Sc10Sb3Te3 (P-62m), I substituting for Te, 1 in 6
functional: PET-OMAD-S (machine-learned potential)
ΔE_sub: 1.20 eV

(10-10) Zr3PtCu2Al3 surface (P-62m, no. 189), 22.7 Å slab
functional: DFT (r2SCAN)
electronic DOS in a window of about ±0.2 eV centered on the Fermi energy: 0.533 states/eV per atom

Sr2SnO2S2 (C2/m), (010) surface, 9.5 Å film
functional: hybrid DFT (HSE06)
calculated lowest direct band-gap energy E_dir: 2.642 eV

Sr2CuFeO3S (P4/nmm, no. 129), Y(Sr) center (9-fold site), 25% Y-doped
functional: DFT (LDA)
electronic DOS in a window of about ±0.4 eV centered on the Fermi energy: 0.387 states/eV per atom
spin polarization around the Fermi energy: -68.58 %
M_tot per cell: 7.229 μ_B
largest atomic spin magnetic moment: 3.168 μ_B

2H-CuAlO2 (P63/mmc), Ge substituting for Cu, 1 in 8
functional: hybrid DFT (HSE06)
remark: doubtful: it includes the strain energy of another functional's geometry
ΔE_sub: 1.44 eV

CaTlTeI (R3m, no. 160)
functional: TPSS
calculated largest gap near EF: 2.214 eV
calculated energy gap between occupied and unoccupied states: 2.214 eV

Ga4Al4Se7S (P3m1), neutral Se-on-Ga antisite (site 3 of 4), 48-atom cell
functional: r2SCAN+D3(BJ)
M_tot per cell: 0.988 μ_B
largest atomic spin magnetic moment: 0.201 μ_B

NaGaTe2 (C2/m, no. 12)
functional: hybrid DFT (HSE06)
calculated band gap Eg: 0.00 eV

(11-20) SrZnOTe surface (P63mc, no. 186), 6.2 Å slab
functional: DFT (PBEsol)
electron affinity: 2.36 eV

Zr6AlCrO2 (Amm2, no. 38)
functional: DFT (r2SCAN)
bulk modulus B: 146 GPa

FeRhNi6 (P-6m2), neutral Ni vacancy (site 2 of 2), 24-atom cell, from the pure elements
functional: DFT (PBEsol)
defect formation energy: 1.65 eV

Ti3IrO (Cmcm, no. 63)
functional: HSE12s
electronic DOS in a window of about ±0.4 eV centered on the Fermi energy: 0.467 states/eV per atom

RhIr2Te6 (C2/m, monoclinic), bismuth at the iridium position, on 1 of 12 sublattice sites
functional: DFT (LDA)
remark: doubtful: it includes the strain energy of another functional's geometry
ΔE_sub: 1.35 eV

(11-20) TiMoC surface (R3m, no. 160), 9.1 Å slab
functional: DFT (r2SCAN)
calculated band gap Eg: 0.00 eV

Ga4Al4P7As (R3m, no. 160)
functional: DFT (r2SCAN)
calculated largest gap near EF: 1.425 eV
calculated energy gap between occupied and unoccupied states: 1.425 eV

CaSc4Pd5, thin (110)-oriented layer, roughly 9 angstroms thick, using the ordered phase's crystallographic axes, outermost calcium atoms replaced by lanthanum
functional: HSE12s
calculated band gap Eg: 0.00 eV